[PBEsol on r²SCAN geometries] a-HfO2/a-SiO2 between TiN(001) electrodes with 1.7 extra O atoms per nm², O vacancy (2.0 Å into the amorphous SiO2 from the electrode's outer plane; nearest its centre are Si at 1.1 Å, Ti at 1.9 Å and O at 2.2 Å) in a stack (remark: atoms' shifts narrowly missed their lab check; one small model of the interface; the stack has a lower, rebuilt form): change in initial-state Ti 2p binding energy caused by the defect at one atom 3.4 Å from its centre = -0.03 eV, change in initial-state Si 2p binding energy caused by the defect at one atom 3.6 Å from its centre = -0.23 eV, change in initial-state Ti 2p binding energy caused by the defect at one atom 3.6 Å from its centre = 0.04 eV